Calculated properties

At the HSE06 level, Rb2NpCl8 (P-1) shows a calculated least direct gap of 3.57 eV.
According to HSE06, NaEuCoH6 (F-43m) has a calculated least direct gap of 1.45 eV.